DFT results

Formula & Symmetry & System & experiment & Functional & Result \\
\hline
4H-germanium (21-30) & P63/mmc & - & Ge (Fd-3m): surface energy = 1.06 J/m² ({111} implied) & r2SCAN & surface energy σ 1.18 J/m^2 \\
Ce3EuErN5 & P21/m & - & - & r2SCAN & mean atomic volume 15.9 Å3/atom \\
LiTi2VN4 & I-4m2 & double counting: following, bands: pbesol, kelvin: 600 & - & PBEsol+DMFT at 600 K & magnetic-ion contribution to the states at the poorer edge of the DMFT gap (0 if there is no gap or a wide band sets it) 0.00 % \\
LuScCr4Si4 & P21/m & - & - & r2SCAN & mean atomic volume 15.2 Å3/atom \\
SrCuZnF7 & Imma & - & - & r2SCAN & formation energy per atom -2.70 eV/atom \\
Ag2MgGeTe4 & I-42m & - & - & r2SCAN+rVV10 & calculated band-gap energy 0.35 eV \\
Ba4Mo2TcO12 & P63mc & - & - & r2SCAN+U & magnetic moment per atom 0.00 μB per atom \\
LiPdH3 & Pm-3m & - & - & r2SCAN & shear modulus μ 41 GPa; Young's modulus of elasticity 108 GPa \\